crystal & space group & functional & result \\
\hline
tetragonal CoGaWO$_6$ & P4$_2$nm, #102 & r2SCAN+U & computed volume deformation potential of the minimum direct band gap -3.09 eV; bulk modulus 240 GPa \\
Rb2Cu3RhF12 & R-3m & r2SCAN+U & V$_{zz}$(Rb) 0.50 ×10²¹ V/m²; η$_Q$(Rb) 0.23; Rb quadrupolar coupling constant C$_Q$ (absolute value) 1.61 MHz; frequency of the uppermost Rb NQR line 0.814 MHz; V$_{zz}$(Cu) -21.3 ×10²¹ V/m²; η$_Q$(Cu) 0.09 \\
monoclinic FeInGaF$_6$ & C2, #5 & r2SCAN+U & VB1–VB2 splitting in the spin channel of the VBM 0.77 eV; energy separation between the spin-up and spin-down valence-band maxima 0.68 eV \\
CoIr6Zn & C2/m & r2SCAN meta-GGA & relative change in magnetic moment per unit volumetric strain, (dM/M)/(dV/V) 1.06; bulk modulus 310 GPa \\